DD-r2SCANH run on sodium thallium bismuth iodide (Na₂TlBiI₆) (space group R3, No. 146), neutral sodium vacancy (site 1 of 2), periodic cell with 30 atoms (remark: doubtful) finished: theoretical widest gap near the Fermi level = 2.316 eV, net spin moment of the cell = 0.500 μB, largest spin moment on one atom = 0.107 μB
GGA-PBEsol run on Mn5Fe2Ni3 (space group Cmmm) finished: density of states within about 0.2 eV of the Fermi level = 1.021 states/eV per atom, spin polarisation near the Fermi level = 21.34 %, shear modulus (Hill average) = 81.74 GPa, Young's modulus (Hill average) = 214.8 GPa, largest spin moment on one atom = 3.365 μB, Poisson's ratio (Hill average) = 0.314
HSE run on Al₆PAs₅ (space group C2, No. 5), (100) slab, 17.9 Å thin film finished: electron affinity = 4.3 eV
PBEsol+DMFT run on zirconium nickel germanide (ZrNiGe) (space group Pnma, No. 62), (100) slab, 6.5 Å thin film finished: largest lasting moment of a d shell in the paramagnet = 0.053 μB, largest instantaneous moment of a d shell = 1.028 μB, mass enhancement of the quasiparticles = 1.101
r²SCAN run on Nb-W-Pt compound Nb₆WPt (space group I4/mmm, No. 139), (100) slab, 4.6 Å thin film finished: surface energy = 2.4 J/m2
v2-sregTM run on Co2Si (space group Pnma), Al substituting for Co (site 2 of 2), 1 in 16 finished: density of states within about 0.4 eV of the Fermi level = 0.722 states/eV per atom, spin polarisation near the Fermi level = -8.76 %, net spin moment of the cell = 6.412 μB, largest spin moment on one atom = 0.720 μB
r²SCAN run on Nb2CuC (space group P63/mmc), (11-20) surface, 7.8 Å film finished: mean distance to the nearest neighbour = 2.175 Å, distance between the film's outermost nuclei = 6.237 Å, shortest distance between two atoms = 2.067 Å
r²SCAN run on manganese gold oxide (MnAuO₃) (space group P2₁/m, No. 11), (100) slab, 4.4 Å thin film (remark: not the ground state) finished: net moment = 0.8 μB/atom
r²SCAN run on indium telluride (In₇Te₁₀) (space group R32, No. 155), copper-on-tellurium substitution (site 4 of 5), 1 in every 20 substituted finished: substitution energy = 3.1 eV
WC run on Zr2V3Pt (space group P63/mmc) finished: theoretical band gap = 0.0 eV
DFT-LDA run on BaMg3 (space group P63/mmc), (0001) surface, 8.1 Å film (remark: doubtful: it includes the strain energy of another functional's geometry) finished: surface energy = 0.5 J/m2
HSE run on chalcopyrite ZnSiP₂, germanium-on-silicon substitution, 1 in every 8 substituted finished: theoretical widest gap near the Fermi level = 2.003 eV, theoretical gap between filled and empty levels = 2.003 eV; vs lab value: undoped ZnSiP2 (chalcopyrite, I-42d): band gap 2.1 eV
HSE run on lanthanum manganese nitride (La₃Mn₂N₅) (space group Immm, No. 71), (100) slab, 3.6 Å thin film (remark: not the ground state; doubtful: it includes the strain energy of another functional's geometry) finished: surface energy = 0.6 J/m2
PET-OMat-S (machine-learned potential) run on CoAuIn (space group Imma) finished: volume = 19 Å³/atom
SCAN+rVV10 run on Mn-Au-Ag compound MnAu₄Ag (space group P4/mmm, No. 123), (101) slab, 9.4 Å thin film (remark: not the ground state; doubtful: it includes the strain energy of another functional's geometry) finished: surface energy = 1.5 J/m2
r2SCAN+rVV10 run on CdPb₄Se₂STe₂ (space group Cm, No. 8) (remark: doubtful: it includes the strain energy of another functional's geometry) finished: energy of formation = -0.6 eV/atom
GGA-PBEsol run on CdInSbS (space group R3m) finished: bulk modulus = 47 GPa
r2SCAN+SOC run on Sr2MgZnBi4 (space group I-4m2), (100) surface, 11.4 Å film (remark: doubtful: it includes the strain energy of another functional's geometry) finished: surface energy = 0.6 J/m2
SOGGA run on Hf-Pd compound Hf₄Pd (space group I4/mmm, No. 139) finished: density of states within about 0.4 eV of the Fermi level = 0.998 states/eV per atom
r²SCAN run on monoclinic Y₂O₃ (space group C2/m, No. 12) finished: mean distance from Y to its 6 nearest neighbours = 2.316 Å
GGA-PBEsol run on vanadium rhodium arsenide (VRhAs), thin film exposing the (100) face, around 12 angstroms thick, outermost arsenic swapped out for phosphorus finished: theoretical band gap = 0.0 eV
r2SCAN+SOC run on yttrium palladium silicide (Y₂Pd₅Si₂) (space group P4/mmm, No. 123) finished: density of states within about 0.4 eV of the Fermi level = 0.326 states/eV per atom
r2SCAN+SOC run on Sn3Se4, sheet finished: density of states within about 0.4 eV of the Fermi level = 0.420 states/eV per atom
optPBE-vdW run on Mg-La-Cu-Ga compound MgLaCuGa (space group F4̄3m, No. 216) finished: density of states within about 0.4 eV of the Fermi level = 0.448 states/eV per atom
r²SCAN run on calcium palladium arsenide (Ca₃Pd₂As₄) (space group C2/m, No. 12), neutral calcium-on-palladium antisite defect, 36-atom cell, chemical potentials of the pure elements finished: defect formation energy = 0.6 eV
r²SCAN run on indium gallium aluminum arsenide (InGa₂AlAs₄) (space group Pm, No. 6) finished: lattice constant a = 7.076 Å, lattice constant b = 4.088 Å, lattice constant c = 7.085 Å
r²SCAN run on Ti-Nb-Mo-Ga compound TiNbMoGa (space group P4mm, No. 99) finished: lattice constant a = 3.276 Å, lattice constant c = 6.014 Å
vdW-DF-C09 run on Hf-Ti-Mo-Ni compound HfTiMoNi (space group P4mm, No. 99) finished: lowest optical phonon at the zone centre (negative if imaginary) = 95.11 cm⁻¹
r²SCAN run on gallium telluride (Ga₂Te₅) (space group I4/m, No. 87), tantalum-on-tellurium substitution (3-fold site), 1 in every 20 substituted finished: net spin moment of the cell = 0.999 μB, largest spin moment on one atom = 0.518 μB
GGA-PBEsol run on Nb2WTiC4 (space group R3m) finished: density of states within about 0.4 eV of the Fermi level = 0.352 states/eV per atom
v2-sregTM run on Ru2CuAl3 (space group P4/nmm), (100) surface, 6.3 Å film finished: work function = 4.9 eV
GGA-PBEsol run on SnGeSe₄ (space group P1, No. 1) finished: volume = 31 Å³/atom